Simulation summary

- Ge3N8Si3 (Pm): GGA-PBEsol shortest bond length from Ge to its first coordination sphere 1.799 angstrom, first-shell Ge bond distance (max.) 1.853 angstrom
- GeN8Si5 (Pm): GGA-PBEsol shortest bond length from Ge to its first coordination sphere 1.801 angstrom, first-shell Ge bond distance (max.) 1.835 angstrom
- GeSiN2O (Cm): GGA-PBEsol shortest bond length from Ge to its first coordination sphere 1.763 angstrom, first-shell Ge bond distance (max.) 1.836 angstrom
- Ge2NiPd (P2_1/m): GGA-PBEsol shortest bond length from Ge to its first coordination sphere 2.324 angstrom, first-shell Ge bond distance (max.) 2.779 angstrom